formula & symmetry & method & average distance from the I site to its 5 nearest neighbors [Å] \\
\hline
Na$_2$H$_2$SbI & Pm & DFT (PBE) & 3.273 \\